Calculated properties

crystal  case  method  remark  result
bare W(110)  reaction [C3H4F3S]* + Hf(NMe2)4 → NMe2* + [C3H4F3S]Hf(NMe2)3 (Hf(NMe2)4 = tetrakis(dimethylamido)hafnium) at a full inhibitor layer of CF3C2H4SH (bound by CF3C2H4SH → C3H4SF3* + ½ H2; 6.1 per nm²), 1.48 nm² cell, gas at 10 Pa  transition-state theory on r²SCAN+rVV10  not checked against measurements; an inhibitor lifts off the surface, over an unknown barrier; from a constrained structure, not a true saddle; with estimated vibrations  log10 of the pre-exponential factor for the reaction from the adsorbed state in s⁻¹ at 250 °C 8.5; log10 k_fwd (k_fwd in s⁻¹, adsorbed reactant) at 250 °C -85.5
pristine Ru(0001)  reaction Ru(tmm)(CO)3 → Ru(tmm)(CO)2* + CO* (Ru(tmm)(CO)3 = tricarbonyl(trimethylenemethane)ruthenium) at a full inhibitor layer of phenylphosphonic acid (bound by PhPO3H2 → PC6H6O3* + ½ H2; 1.9 per nm²), less one molecule per cell,, lateral cell area 1.57 nm², under 10 Pa of gas  transition-state theory on optB88-vdW//r²SCAN+rVV10  not checked against measurements; from a constrained structure, not a true saddle; no saddle was found; with estimated vibrations  log₁₀ of the forward reaction rate per surface site (s⁻¹) at 250 °C, back reaction ignored 4.2
NH₂-terminated α-cristobalite SiO₂(101) (4.9 NH₂/nm²)  reaction Ru(tmm)(CO)3 → Ru(tmm)(CO)2* + CO (Ru(tmm)(CO)3 = tricarbonyl(trimethylenemethane)ruthenium), lateral cell area 1.63 nm², under 10 Pa of gas  transition-state theory on rev-vdW-DF2//r²SCAN+rVV10  this method missed its lab check on sticking probabilities; a lower path may exist; the slab has a lower form; the surface is metastable, as it has a lower form  Arrhenius activation energy at 250 °C, relative to the adsorbed state 1.55 eV; log10 k_fwd (k_fwd in s⁻¹, adsorbed reactant) at 250 °C -1.9; log10 of the back-reaction rate constant in s⁻¹ at 250 °C 6.4; log10 γ (γ = reaction probability per collision) at 250 °C -15.4
β-Si₃N₄(0001) with Si-H and NH surface densities of 6.0 and 6.0 nm⁻²  reaction Ru(tmm)(CO)3 → Ru(tmm)(CO)2* + CO (Ru(tmm)(CO)3 = tricarbonyl(trimethylenemethane)ruthenium), 1.50 nm² surface unit cell  HSE06-D3(BJ)//r²SCAN+rVV10  r2SCAN+rVV10 missed its lab check on barriers; from a constrained structure, not a true saddle  barrier height measured from the adsorbed state 1.44 eV; ETS − E(separated reactants) 0.81 eV